Calculated properties

We ran EV93 on the (11-20) surface of TaNb2VN4 [P-6m2] (5.8 Å film) (remark: doubtful) and found that its magnetic moment is 0.11 μB/atom.
We ran r2SCAN+rVV10 on orthorhombic intermetallic FeZn2(001) [Cmcm] (8.4 Å thin film) and found that its magnetic moment is 0.90 μB/atom.
When monoclinic intermetallic Co3Cu3Ni2 [P2/m] is calculated with HSE06, the magnetic moment is 0.91 μB/atom.
We ran PBEsol on cubic cobalt gallium germanide Co2GaGe(110) [Fm-3m] (8.1 Å thin film) and found that its magnetic moment is 0.00 μB/atom.